{"compound": "diffusion of the interstitial H along the (101̄1) twin boundary in WC-type TaN", "method": "r²SCAN", "remark": "not checked against measurements", "segregation energy relative to the same defect in bulk TaN (negative = favourable) [eV]": -1.18}